Simulation summary

Compound & Symmetry & Case & Method & Remark & Result \\
\hline
zinc-blende InP & F-43m & Mg on In's site next to S on P's site, charge 0, atom: P with 1 Mg at 2.50 Å and 3 In at 2.53 to 2.55 Å, 2.5 Å from the defect & PBEsol ΔSCF on r2SCAN geometries & such values missed their lab check, which had only other elements; one k-point can split like atoms by about 0.3 eV & P 2p core-level shift relative to the perfect crystal -0.34 eV \\
zinc-blende GaP & F-43m & Cl on P's site, charge 0, atom: P with 4 Ga at 2.37 to 2.66 Å, 3.7 Å from the defect & HSE06 ΔSCF on r2SCAN geometries & such values missed their lab check, which had only other elements; one k-point can split like atoms by about 0.3 eV & P 2p core-level shift relative to the perfect crystal -0.12 eV \\
alpha-quartz GeO2 & P3121 & Hf on Ge's site next to P on Ge's site, charge +1, atom: P with 4 O at 1.52 to 1.55 Å, part of the defect & r2SCAN ΔSCF & such values missed their lab check, which had only other elements & ΔEB(P 2p) relative to P_Ge (q = +1) -0.21 eV; initial-state contribution to the P 2p core-level shift relative to substitutional P on the Ge site in charge state +1 -0.23 eV; final-state contribution to the P 2p core-level shift relative to P on the Ge site in charge state +1 0.02 eV \\